{"compound": "monolayer NbOI2 in the NbOI2-type structure", "system": "at +2% strain along the halogen-bridged axis with the other axis held, in a form with no polar shift, on the polar form's lattice", "method": "LDA", "remark": "not checked against measurements; it has no polar well", "ΔE relative to the polar phase [meV per 8-atom cell]": 0.0}
{"compound": "NbOI2-structured monolayer TiOCl2", "system": "in a form with the cell's two metals shifted opposite ways, on the polar form's lattice", "method": "r2SCAN+rVV10", "remark": "not checked against measurements", "ΔE relative to the polar phase [meV per 8-atom cell]": -2.05}
{"compound": "NbOI2-structured monolayer TiOI2", "system": "paraelectric reference structure, lattice constants of the ferroelectric phase", "method": "LDA", "remark": "not checked against measurements; rough, as the gap is nearly or fully closed; the gap closes away from the polar form, so it's sensitive to the k-mesh", "ΔE relative to the polar phase [meV per 8-atom cell]": 2.89}